Calculated properties

monoclinic zirconium dioxide (P21/c), Se substitutional on O, on the O site with 3 Zr neighbours at a mean 2.09 Å, net spin 0 μB at charge +2 and 1 μB at charge +1, in a metastable form at charge +2 | DD-r2SCAN (remark: it has rearranged away from the named sites; one charge is never the lowest (negative U)) | mass-weighted atomic displacement between the relaxed +2 and +1 charge states 4.64 amu^½ Å | ΔR_max between charge states +2 and +1 0.39 Å
clean AlN(10-10), ordered monolayer of the sulfonic acid C6H6O3S (R-SO3H → RSO3* + H*, R = phenyl, H* on a surface anion), 4.32 molecules per nm², 2 per cell | rev-vdW-DF2 (remark: this kind of calculation missed its lab check; such tilts were far too large) | average tail tilt angle from the surface normal 21 °
ordered Hf0.5Zr0.5O2 (Pc), Mg substitutional on Hf next to a W substitutional on Hf, polar orthorhombic phase, Hf and Zr in alternate (001) planes, charge -1, spin 1/2, about C1 symmetry, nucleus: Mg with 6 O at 2.07 to 2.26 Å, part of the defect, 3.64 Å from the atom with the most spin | DD-PBE0 on HSE06 geometries (remark: the isotropic part lacks core polarization) | isotropic HFCC of magnesium-25 0.01 MHz | b(²⁵Mg) = (A∥ − a)/2 -0.10 MHz
amorphous Ga-Zn oxide (Ga:Zn = 1:5), Ga atom (bonded to 4 O; 3.80 Å from the defect) at an O vacancy (charge 0; the missing O was bonded to 1 Ga and 2 Zn; nearest metals Zn at 1.6 Å, Zn at 1.6 Å, Ga at 1.6 Å, Zn at 3.2 Å and Zn at 3.4 Å) | LAK on r2SCAN geometries (remark: such values missed their lab check; a learned potential made the glass) | gallium-71 quadrupolar coupling C_Q 10.2 MHz
gaseous MoO2, name: molybdenum dioxide | binary-encounter-Bethe (BEB) theory on G0W0 levels//ωB97X-D3(BJ) (remark: not checked against measurements) | electron collisional ionisation rate coefficient in a Maxwellian plasma with kT_e = 2 eV 3e-16 m³/s | electron collisional ionisation rate coefficient in a Maxwellian plasma with kT_e = 3 eV 2.2e-15 m³/s | electron collisional ionisation rate coefficient in a Maxwellian plasma with kT_e = 5 eV 1.3e-14 m³/s | electron collisional ionisation rate coefficient in a Maxwellian plasma with kT_e = 10 eV 6.1e-14 m³/s
gaseous GeF3I, name: trifluoroiodogermane | binary-encounter-Bethe (BEB) theory on G0W0 levels//ωB97X-D3(BJ) (remark: not checked against measurements) | electron collisional ionisation rate coefficient in a Maxwellian plasma with kT_e = 2 eV 1.5e-16 m³/s | electron collisional ionisation rate coefficient in a Maxwellian plasma with kT_e = 3 eV 1.5e-15 m³/s | electron collisional ionisation rate coefficient in a Maxwellian plasma with kT_e = 5 eV 1.1e-14 m³/s | electron collisional ionisation rate coefficient in a Maxwellian plasma with kT_e = 10 eV 6.4e-14 m³/s
amorphous oxide with a metal composition of In:Ga:Zn = 1:4:1, O atom (neighbours Ga at 1.91 Å (which has 6 O), Zn at 1.99 Å (5 O), In at 2.10 Å (6 O)), defect-free, quenched sample 4, 1 eV broadening, energy scale calibrated to ZnO's measured peak | r2SCAN with a full core hole (remark: not checked against measurements; a learned potential made the glass) | σ_peak (O K-edge absorption, 1st of 3 peaks) 0.89 Mb | O K-edge XAS peak cross-section (peak 2 of 3) 0.85 Mb | O K-edge XAS peak height (absolute cross section, 3rd of 3 peaks) 0.76 Mb
rutile TiO2 (P42/mnm), Ir on Ti's site, charge +1, spin 1, about D2h symmetry, nucleus: O with 3 Ti at 1.88 to 1.99 Å, 5.39 Å from the atom with the most spin, mean of 4 alike | PBEsol on HSE06 geometries (remark: the sign means little, as η is near 1) | ¹⁷O quadrupole coupling constant 1.09 MHz
amorphous In-Ga-Zn oxide (In:Ga:Zn = 10:1:1), O atom (bonded to 3 In; to 3 In and 1 Zn without the defect; 2.25 Å from the defect) at an O vacancy (charge +2; the missing O was bonded to 4 In; nearest metals In at 2.1 Å, In at 2.4 Å, In at 2.4 Å, In at 2.7 Å and In at 3.6 Å) | LAK on r2SCAN geometries (remark: such values missed their lab check; a learned potential made the glass) | oxygen-17 quadrupolar coupling C_Q 4.71 MHz
amorphous In-Ga-Zn oxide (In:Ga:Zn = 1:2:1), O atom (bonded to 2 In and 1 Ga; 2.56 Å from the defect) at an O vacancy holding one H (charge -1; as H on metal; the missing O was bonded to 2 In and 1 Ga; nearest metals Zn at 1.6 Å, Ga at 1.7 Å, In at 2.3 Å, In at 2.5 Å and In at 3.7 Å) | LAK on r2SCAN geometries (remark: such values missed their lab check; a learned potential made the glass; metals trap two of the electrons, and in HSE06 such forms are almost never as stable as charge +1) | oxygen-17 quadrupolar coupling C_Q 5.99 MHz
HfO2(-111) (monoclinic, hydroxylated, 2.3 terminal OH + 2.3 bridging OH + 2.3 H2O per nm²), C atom (bonded to 2 C and N) of intact adsorbed aniline, coverage 0.76 per nm² | HSE06 ΔSCF on r2SCAN+rVV10 geometries (remark: its lab check passed, but had no case like this) | binding energy E_b of the carbon 1s level with respect to the vacuum level of the surface without adsorbates (calibrated to one measured line) 291.11 eV
bixbyite indium(III) oxide (Ia-3), Ga substitutional on In next to a F interstitial, charge 0, spin 1/2, on the In site with 6 O at a mean 2.18 Å, about C1 symmetry, nucleus: In with 6 O at 2.12 to 2.32 Å, 2.32 Å from the atom with the most spin | HSE06 hybrid DFT (remark: the isotropic part lacks core polarization) | ¹¹⁵In hyperfine A-tensor eigenvalue with the smallest absolute value -48.2 MHz | A(¹¹⁵In) principal value (second largest in magnitude) -48.5 MHz | largest-magnitude principal value of the ¹¹⁵In hyperfine tensor -54.2 MHz
CH3O on PF3-precovered Mo(110) (3.6 PF3/nm²), 1.12 nm² cell | optB88-vdW//rev-vdW-DF2 (remark: the same calculation in rev-vdW-DF2 missed its lab check on clean surfaces) | formation energy (gas-phase references: CH4, H2O, H2) -0.84 eV | ΔE_ads relative to the clean surface (positive = weaker adsorption) -0.21 eV
magnesium aluminum oxide spinel, Sc substitutional on Al | DD-RSH-CAM (remark: this charge state isn't settled) | nearest-neighbour Sc–O distance, charge state +2 1.96 Å | distance of the Sc atom from the lattice site, charge +2 0.25 Å | nearest-neighbour Sc–O distance, charge state +1 1.95 Å | distance of the Sc atom from the lattice site, charge +1 0.14 Å | nearest-neighbour Sc–O distance, charge state 0 2.05 Å | distance of the Sc atom from the lattice site, charge 0 0.00 Å
amorphous oxide with a metal composition of In:Ga:Zn = 3:1:2, Ga atom (bonded to 4 O; 2.25 Å from the defect) at interstitial H (charge -1; as a hydroxyl; nearest metals Ga at 2.3 Å, In at 2.6 Å, In at 2.8 Å, In at 2.8 Å and Ga at 3.0 Å) | HSE06 on r2SCAN geometries (remark: such values missed their lab check; a learned potential made the glass; it may ionize in a larger cell; metals trap two of the electrons, and in HSE06 such forms are almost never as stable as charge +1) | gallium-71 quadrupolar coupling C_Q -17.1 MHz
Si2N2O (Cmc21), Zr migration by the interstitial mechanism, path: the lowest for long-range travel along one line, charge +2 | r2SCAN meta-GGA (remark: the supercell may bias an open shell's anisotropy; not checked against measurements) | activation energy for migration under hydrostatic strain, volume change -1.5% 1.271 eV | activation energy for migration under hydrostatic strain, volume change +1.5% 1.183 eV | activation energy for migration under -2% biaxial strain in the (001) plane 1.379 eV | activation energy for migration under +2% biaxial strain in the (001) plane 1.062 eV | hopping barrier at ε = -1% under uniaxial stress σ ∥ [100] 1.242 eV | hopping barrier at ε = +1% under uniaxial stress σ ∥ [100] 1.215 eV